Calculated properties

[MS-PBEl] Pb₃SiGe₄ (Amm2): V/N = 29.0 A^3/atom
[HSE06] IrCu (Pm3̄m): E_f = 0.43 eV per atom
[HSE06] Ni₆In₅Sn (R32), +0.75% shear strain between [0001] and [1-100]: electronic density of states near the Fermi level (within about 0.4 eV) = 0.349 states/eV per atom, E_strained − E_unstrained = 0.144 meV atom⁻¹, shear stress = 0.373 GPa
[evGW0@r²SCAN] Ba₂Ta₂O₇ (Imma), +3.6% shear strain between [001] and [010]: computed band-gap energy = 4.81 eV